Simulation summary

HSE06 run on triclinic nickel iron oxide (Ni11Fe2O14) (space group P-1, #2) finished: computed smallest valence-to-conduction band separation at the same k-point = 3.31 eV, density ρ = 6.41 g/cm³, signed distance to the hull of all other phases (positive above) = 35 meV/atom
r2SCAN run on rhombohedral silver platinum fluoride (Ag6PtF12) (space group R-3, #148) finished: formation enthalpy = -1.36 eV per atom